{"formula": "non-crystalline SiO2 with 4.1 surface OH per nm²", "case": "reaction O-H* + O-TiBr3* → (O)2TiBr2* + HBr (later ligand exchange; following O-H* + TiBr4 → O-TiBr3* + HBr; the grafted Ti is bonded to one O and one OH of the surface), 1.45 nm² surface cell", "xc": "r2SCAN+rVV10", "remark": "one patch of a glass that a learned potential made", "R(H-Br) in the transition-state geometry, new bond [Å]": 1.85, "transition-state interatomic distance of the O–H bond broken in the reaction [Å]": 1.07, "transition-state interatomic distance of the Ti–Br bond broken in the reaction [Å]": 3.19, "lower bound on the size of the imaginary frequency along the reaction coordinate at the TS [cm^-1]": 60}